## GaAl3SbPAs2 in Amm2
DFT-r2SCAN results
mean atomic volume: 23.7 Å³/atom

## Cu<sub>4</sub>Ag in #87
DFT-PBEsol results
enthalpy of formation: 0.07 eV/atom

## MoReS3Se in P3m1
rev-vdW-DF2 results
remark: doubtful: the average over energy may be far from the value at the Fermi level itself, and can even change the other way
density of electronic states g(E) within roughly 0.2 eV on either side of the Fermi level: 0.554 states/eV per atom

## CaBi<sub>2</sub>TiO<sub>6</sub> in #146
QSGW results
computed bandgap energy: 4.84 eV

## AlTe<sub>3</sub> in #63
rev-vdW-DF2 results
density: 5.558 g/cm3
⟨d<sub>NN</sub>⟩: 2.911 Å
unit-cell parameter a: 4.138 Å
b-axis lattice constant: 29.01 Å
c: 4.079 Å
⟨d<sub>NN</sub>⟩ (Al site, 9-fold coordination): 3.294 Å

## CsKPdSi<sub>2</sub> in #156, lattice parameters set to CsRbPdSi<sub>2</sub> values
HSE12 results
computed E<sub>g</sub>^dir: 1.164 eV

## VCd<sub>3</sub> in #221, lattice parameters set to NbCd<sub>3</sub> values
MACE-MPA-0 (machine-learned potential) results
K<sub>0</sub>: 68 GPa

## BaHOI in P63mc
LAK results
enthalpy of formation: -2.12 eV/atom

## Fe<sub>2</sub>PdNi<sub>6</sub> in #12
HISS results
density of electronic states g(E) within roughly 0.2 eV on either side of the Fermi level: 0.288 states/eV per atom
spin polarization P close to the Fermi level: -28.44 %
max. atomic spin moment m<sub>s</sub>: 3.510 Bohr magnetons

## LaPt2As in I-42d
DFT-PBEsol results
remark: without LO-TO splitting
highest Γ-point phonon frequency: 313 cm^-1

## Hg<sub>3</sub>Sn<sub>2</sub>Se<sub>2</sub>Te<sub>3</sub> in #12
DFT-PBEsol results
density: 8.604 g/cm3
⟨d<sub>NN</sub>⟩: 2.880 Å
unit-cell parameter a: 14.02 Å
b-axis lattice constant: 4.263 Å
c: 10.33 Å
interaxial angle β in the conventional cell: 120.4 deg

## CaSnS2 in Fd-3m
mBEEF results
remark: doubtful: it includes the strain energy of another functional's geometry
enthalpy of formation: -1.32 eV/atom

## Cu2HgSiS2TeSe in P1, -4.5% biaxial strain in the (001) plane
DFT-PBEsol results
computed E<sub>g</sub>^dir: 0.441 eV

## Zn<sub>3</sub>BN<sub>3</sub> in #123
OFR2 results
mean atomic volume: 10.4 Å³/atom

## MnRhPdGa in #216
DFT-r2SCAN results
magnetic moment per atom: 1.18 μ_B/atom

## C<sub>24</sub>H<sub>12</sub>Cl<sub>4</sub>N<sub>4</sub>O<sub>2</sub>S<sub>8</sub> in #2, at 2 GPa
r²SCAN+D3(BJ) results
density of electronic states g(E) within roughly 0.4 eV on either side of the Fermi level: 0.071 states/eV per atom